Computed values

Sc2SeS (R3m) / r2SCAN's bands fitted to HSE06's (with spin-orbit coupling) / band gap (+) or band overlap (−) of the band structure used, in HSE06 with SOC -0.33 eV
3R-silver aluminate, temperature: 600, bands: hse06, doping: 21 / r2SCAN's bands fitted to HSE06's (with spin-orbit coupling) / band gap (+) or band overlap (−) of the band structure used, in HSE06 with SOC 2.79 eV
orthorhombic GeS (Pnma) / r2SCAN's bands fitted to HSE06's (with spin-orbit coupling) / band gap (+) or band overlap (−) of the band structure used, in HSE06 with SOC 1.69 eV
LiBaYCd3Sb4 (P21/m), temperature: 600, bands: hse06, doping: 19 / r2SCAN's bands fitted to HSE06's (with spin-orbit coupling) / band gap (+) or band overlap (−) of the band structure used, in HSE06 with SOC 0.31 eV
PtAsP (P213), temperature: 600, bands: hse06, doping: 21 / r2SCAN's bands fitted to HSE06's (with spin-orbit coupling) / band gap (+) or band overlap (−) of the band structure used, in HSE06 with SOC 1.10 eV
AgAlSi2As4 (I-4), temperature: 600, bands: hse06, doping: 19 / r2SCAN's bands fitted to HSE06's (with spin-orbit coupling) / band gap (+) or band overlap (−) of the band structure used, in HSE06 with SOC 1.36 eV
PtGeTe (P213) / r2SCAN's bands fitted to HSE06's (with spin-orbit coupling) / band gap (+) or band overlap (−) of the band structure used, in HSE06 with SOC 0.54 eV
Rh3IrP4Te4 (R3), temperature: 600, bands: hse06, doping: 21 / r2SCAN's bands fitted to HSE06's (with spin-orbit coupling) / band gap (+) or band overlap (−) of the band structure used, in HSE06 with SOC 1.19 eV
Ag3SbTe4 (I-42m), temperature: 300, bands: hse06, doping: 20 / r2SCAN's bands fitted to HSE06's (with spin-orbit coupling) / band gap (+) or band overlap (−) of the band structure used, in HSE06 with SOC 0.02 eV
CoGeTe (Pbca), temperature: 600, bands: hse06, doping: 21 / r2SCAN's bands fitted to HSE06's (with spin-orbit coupling) / band gap (+) or band overlap (−) of the band structure used, in HSE06 with SOC 0.77 eV
Zn2AuInSn2Te8 (P-4), temperature: 600, bands: hse06, doping: 19 / r2SCAN's bands fitted to HSE06's (with spin-orbit coupling) / band gap (+) or band overlap (−) of the band structure used, in HSE06 with SOC 0.70 eV
Ca3Hg3Sb4 (I-43d), temperature: 300, bands: hse06, doping: 19 / r2SCAN's bands fitted to HSE06's (with spin-orbit coupling) / band gap (+) or band overlap (−) of the band structure used, in HSE06 with SOC 0.46 eV
K2ZrSb2Se6 (C2/m), temperature: 600, bands: hse06, doping: 21 / r2SCAN's bands fitted to HSE06's (with spin-orbit coupling) / band gap (+) or band overlap (−) of the band structure used, in HSE06 with SOC 1.65 eV
tungsten disilicide (Cccm) / r2SCAN's bands fitted to HSE06's (with spin-orbit coupling) / band gap (+) or band overlap (−) of the band structure used, in HSE06 with SOC -0.26 eV
Li3ScTi4Co2Ni3Ge5 (C2) / r2SCAN's bands fitted to HSE06's (with spin-orbit coupling) / band gap (+) or band overlap (−) of the band structure used, in HSE06 with SOC 1.14 eV
Bi2SbS3 (P-3m1), temperature: 300, bands: hse06, doping: 20 / r2SCAN's bands fitted to HSE06's (with spin-orbit coupling) / band gap (+) or band overlap (−) of the band structure used, in HSE06 with SOC -0.08 eV
BiCuTeSe (R3m), temperature: 300, bands: hse06, doping: 20 / r2SCAN's bands fitted to HSE06's (with spin-orbit coupling) / band gap (+) or band overlap (−) of the band structure used, in HSE06 with SOC 0.04 eV